First-principles data

In experiments on ZrO2 (tetragonal, P42/nmc), the smallest direct gap is 5.87 eV (film, nanostructure, 5 nm layers in Al2O3 nanolaminate, Al2O3 absorption subtracted, optical transmission and reflection). At the HSE06@PBE level, t-ZrO$_2$ (+3% [110] uniaxial strain, lateral dimensions fixed) shows a calculated minimum direct energy gap of 5.905 eV.
At the r2SCAN+D4 level, B2PSb (R3m) (-3% uniaxial strain along [0001]) shows a calculated minimum direct energy gap of 1.635 eV.
According to HSE06@PBE, InBPSb (R3m) has a calculated minimum direct energy gap of 1.336 eV.
According to r2SCAN, ordered Mg$_{0.5}$Hg$_{0.5}$S (P$\bar{4}$m2) ((001) plane strained biaxially by -1%) has a calculated minimum direct energy gap of 1.632 eV.